DFT-PBEsol gives Pb2SnTiO6 in P4mm (-4.5% biaxial strain in the (001) plane, other dimensions held) an energy relative to the unstrained cell of 68.92 meV/atom and a mean in-plane stress, positive in tension of -20.64 GPa.